| formula | symmetry | case | functional | remark | energy change ΔE on forming the pair from isolated defects [eV] |
|---|---|---|---|---|---|
| AsRe2S7Sn2 | Cm | dopant pair: middle | DFT (r2SCAN) | doubtful: it includes the strain energy of another functional's geometry | 0.180 |
| Cs2Os4O11N | P1 | far pair | PET-MAD-S 1.6 (machine-learned potential) | doubtful | 0.022 |
| BrCl7Li2MnNa4 | P4_2/mmc | dopant pair: middle | DFT (r2SCAN) | doubtful: it includes the strain energy of another functional's geometry | -0.012 |
| InS8Zn7 | P3m1 | dopant pair: middle | DFT-PBE | doubtful: it includes the strain energy of another functional's geometry | -0.177 |
| GeO7PSn3 | Pmm2 | large pair separation | SCAN | doubtful: it includes the strain energy of another functional's geometry | 0.565 |
| ordered Mg0.2Cd0.4Zn0.4Te0.1S0.9 | R3m | large pair separation | DFT (r2SCAN) | doubtful: the cells may differ in a second way, such as a distortion that only some of them made, so their differences needn't come from the stated change | -0.481 |
| AlAs5Ga5Si | R3 | large pair separation | SevenNet-l3i5 (machine-learned potential) | - | 0.024 |
| Cd9Se8Te | Cm | dopant pair: middle | DFT-PBEsol | doubtful: it includes the strain energy of another functional's geometry | -0.032 |
| Li7Si4Zn | R3m | near pair | DFT (LDA) | doubtful: it includes the strain energy of another functional's geometry | -0.008 |
| CdNa8Sb3 | Cm | dopant pair: middle | DFT-PBE | doubtful: it includes the strain energy of another functional's geometry | -0.272 |
| Cd2In2NO7Sc2 | R3m | large pair separation | DFT (r2SCAN) | doubtful: it includes the strain energy of another functional's geometry | -0.055 |
| Zn16Ga2Se3S6Te9 | P1 | middle pair | DFT (r2SCAN) | doubtful: it includes the strain energy of another functional's geometry | -0.397 |
| Ge3Si3SeN7 | R3 | close pair | RPBE | doubtful: it includes the strain energy of another functional's geometry | -2.940 |
| AlGe10Si | P1 | dopant pair: middle | GFN1-xTB (tight binding) | - | 0.052 |
| ordered GaSb0.125As0.875 | Fmm2 | near pair | SevenNet-l3i5 (machine-learned potential) | - | -0.023 |
| Ga15Ge2As10Sb3 | Cm | close pair | PET-MAD-S 1.6+D3(BJ) (machine-learned potential) | - | 0.286 |